- orthorhombic Ag5Ba6Mg (Cmmm): r2SCAN density of electronic states at εF 1.03 per eV per atom
- Ba6RhPdIn (P312): r2SCAN wavelength of the reflectance dip 440 nm, reflectivity at the dip wavelength 36 %
- Ba2AuZnN (P21/m): r2SCAN+rVV10 elastic constant C11 44.9 GPa, elastic constant C12 38.6 GPa, elastic constant C13 16.8 GPa, elastic constant C22 71.5 GPa, elastic constant C23 23.2 GPa, elastic constant C33 29.0 GPa
- Ag3FePd3O8 (C2/m): r2SCAN+U density of electronic states at εF 0.24 per eV per atom